At the HSE06 level, Ca3V12SbO32 (Cm, no. 8) shows a volume of 13.7 Å³ per atom.